## Ca2SrPBi (P4/mmm, tetragonal)
DFT-LDA results
ΔH_f: -1.0 eV per atom